Q: What does MACE-MPA-0 (machine-learned potential) give for tetragonal Ba2HfZrO6 [P4/mmm]?
A: The incompressibility is 154 GPa.

Task: estimate the SevenNet-l3i5 (machine-learned potential) result for L12 CoNi3 [Pm-3m].
Answer: incompressibility 240 GPa

Experimentally, CuGaS2 (chalcopyrite, I-42d) has a bulk modulus of 94 GPa.
Q: What does SevenNet-l3i5 (machine-learned potential) give for hexagonal copper gallium sulfide [P63/mmc]?
A: The incompressibility is 66 GPa.

Q: What does MACE-MPA-0 (machine-learned potential) give for hexagonal NiCoSn2 [P6/mmm]?
A: The incompressibility is 121 GPa.

In the lab, Sn (Fd-3m) shows a bulk modulus of 42.5 GPa (semiconducting form).
Task: estimate the PBE result for α-Sn [Fd-3m].
Answer: incompressibility 36 GPa

Q: What does MACE-MPA-0 (machine-learned potential) give for Zr5Mn5Si6 [P31m]?
A: The incompressibility is 101 GPa.

Q: What does MACE-MPA-0 (machine-learned potential) give for CsLaO2 [P4mm] (remark: doubtful: it relaxed to a cell whose proportions differ from the given one's by over 8%)?
A: The incompressibility is 28 GPa.

Task: estimate the LDA result for cubic tin tetrabromide [P-43m].
Answer: incompressibility 11 GPa

Task: estimate the MACE-MPA-0+D3(BJ) (machine-learned potential) result for monoclinic Y7AlN8 [Cm].
Answer: incompressibility 116 GPa

In the lab, Cu (Fm-3m) shows a bulk modulus of 137.8 GPa.
Q: What does rVV10 give for Cu [Fm-3m]?
A: The incompressibility is 136 GPa.

Task: estimate the PET-OMat-S (machine-learned potential) result for trigonal ZrWN2 [P-3m1].
Answer: incompressibility 290 GPa

Task: estimate the PET-OMat-S (machine-learned potential) result for trigonal NbBGe2 [P3m1].
Answer: incompressibility 85 GPa

Q: What does SevenNet-0 (machine-learned potential) give for rhombohedral ScYAlInO6 [R3]?
A: The incompressibility is 129 GPa.

Task: estimate the rev-vdW-DF2 result for monoclinic Sn2Ge2Se3Te [Pm].
Answer: incompressibility 26 GPa

In experiments on ZnSe (F-43m), the bulk modulus is 62 GPa (zincblende, ultrasonic).
Task: estimate the PBE+D3 result for zinc-blende ZnSe [F-43m].
Answer: incompressibility 65 GPa

Task: estimate the PBEsol result for tetragonal Li4BN2Cl [P4/mmm].
Answer: incompressibility 14 GPa